DFT results

LDA gives the (10-10) surface of MnFeTe2 (P-3m1) (10.8 Å film) (remark: doubtful: it includes the strain energy of another functional's geometry) a surface energy σ of 0.94 J m-2.